Task: estimate the PBEsol result for ordered HfSe1.75Te0.25 (Cm) (remark: doubtful: the gap is so narrow that the bands may be crossed or inverted).
Answer: calculated Eg (direct) 0.081 eV

Q: What does HSEsol give for ordered MgSn0.5Si0.5O3 (R3) (+1.2% uniaxial strain along [0001])?
A: The calculated Eg (direct) is 5.048 eV.